Computed values

Pa4VO10 (R-3m) by r²SCAN -> Fermi-level density of states 0.60 per eV per atom
tetragonal Ag2AuSr5 (I4/mcm) by r²SCAN -> Fermi-level density of states 0.57 per eV per atom
orthorhombic CoCr5Rh6 (Immm) by r²SCAN -> Fermi-level density of states 0.87 per eV per atom
Zr2Au3Al (Fmmm) by r²SCAN -> Fermi-level density of states 0.52 per eV per atom
orthorhombic MgRuY2 (Pnma) by r²SCAN -> Fermi-level density of states 0.56 per eV per atom
cubic CaMn4P12 (Im-3) by r²SCAN -> Fermi-level density of states 0.29 per eV per atom
hexagonal AuScZn4 (P6/mmm) by r²SCAN -> Fermi-level density of states 0.26 per eV per atom
orthorhombic CdCrMnS4 (Imma) by r²SCAN -> Fermi-level density of states 0.26 per eV per atom
LaIrSn (Pnma) by r²SCAN -> Fermi-level density of states 0.53 per eV per atom
tetragonal Fe4Zn3 (I4/mmm) by r²SCAN -> Fermi-level density of states 0.55 per eV per atom
orthorhombic Ag5Ba2Zn5 (Pmmm) by r²SCAN -> Fermi-level density of states 0.44 per eV per atom
tetragonal Ge3Ir4La2Nb (P-4m2) by r²SCAN -> Fermi-level density of states 0.73 per eV per atom
Ag5AuSe4 (C2/m) by r²SCAN -> Fermi-level density of states 0.19 per eV per atom
rhombohedral Au2Ti3V3 (R32) by r²SCAN -> Fermi-level density of states 0.48 per eV per atom
monoclinic Cu3Mg2Pt4 (C2/m) by r²SCAN -> Fermi-level density of states 0.31 per eV per atom
tetragonal CuGa5Mo2 (P-4m2) by r²SCAN -> Fermi-level density of states 0.12 per eV per atom